With DFT (PBE), we obtain for P substituting for Te (site 6 of 6) in HgZnTe2 (P3m1) (16.7% P) a unit-cell parameter a of 4.351 Å, a unit-cell parameter c of 22.50 Å, an average distance from the dopant site to its 4 nearest neighbors of 2.519 Å and a relative change in volume per atom of -6.557 %. With DFT (PBEsol), we obtain for a silver substitutional (Ag_Mg) in hexagonal close-packed Mg (4.17% Ag substitution) a unit-cell parameter a of 3.152 Å, a unit-cell parameter c of 5.106 Å, an average distance from the dopant site to its 12 nearest neighbors of 3.086 Å and a relative change in volume per atom of -2.388 %. Calculations on rhombohedral In6N5As (R3, no. 146) with r2SCAN meta-GGA yield a unit-cell parameter a of 6.363 Å and a unit-cell parameter c of 17.79 Å. Calculations on rhombohedral Sb2STe2 (R3m, no. 160) with PBE+D3(BJ) yield a unit-cell parameter a of 4.147 Å and a unit-cell parameter c of 28.68 Å. With PBE+D3(BJ), we obtain for rhombohedral ScNbPS2 (R3m, no. 160) a unit-cell parameter a of 3.503 Å, a unit-cell parameter c of 26.21 Å, a density ρ of 4.165 g/cm3, an average nearest-neighbor distance of 2.484 Å and an average interlayer distance d of 8.738 Å. Calculations on Ga4Te3Se (P3m1) (under +2.25% of biaxial strain in the (0001) plane) with PBE+D3(BJ) yield a unit-cell parameter a of 4.097 Å and a unit-cell parameter c of 16.23 Å. With r2SCAN meta-GGA, we obtain for rhombohedral Al2NP (R-3m, no. 166) a unit-cell parameter a of 3.151 Å and a unit-cell parameter c of 16.46 Å. Calculations on cubic KCl (Pm-3m, no. 221) with DFT-LDA yield a unit-cell parameter a of 3.626 Å, a density ρ of 2.595 g/cm3, an average nearest-neighbor distance of 3.141 Å and a mean separation ⟨d⟩ between potassium and its 8 closest neighbors of 3.141 Å. Experiment gives KCl (sylvite, Fm-3m) a density of 2 g/cm³ (specific gravity, rounded). With rev-vdW-DF2, we obtain for rhombohedral GeBi2SeTe3 (R3m, no. 160) a unit-cell parameter a of 4.292 Å, a unit-cell parameter c of 41.09 Å, a density ρ of 7.238 g/cm3, an average nearest-neighbor distance of 3.005 Å and an average interlayer distance d of 13.70 Å. Calculations on Bi substituting for Pt (site 2 of 3) in Pt3Se4Te2 (P3m1) (1 in 12) with PBE+D3(BJ) yield a unit-cell parameter a of 3.894 Å, a unit-cell parameter c of 14.87 Å, an average distance from the dopant site to its 6 nearest neighbors of 2.893 Å and a relative change in volume per atom of 2.760 %. Calculations on orthorhombic MgZn3O4 (Amm2, no. 38) with r2SCAN meta-GGA yield a unit-cell parameter a of 3.230 Å, a b of 6.452 Å and a unit-cell parameter c of 9.087 Å. Calculations on P substituting for Te in Hg2ZnSeTe2 (I-4m2) (10% P) with DFT (PBE) yield a unit-cell parameter a of 4.447 Å, a unit-cell parameter c of 19.10 Å, an average distance from the dopant site to its 4 nearest neighbors of 2.426 Å and a relative change in volume per atom of -2.622 %.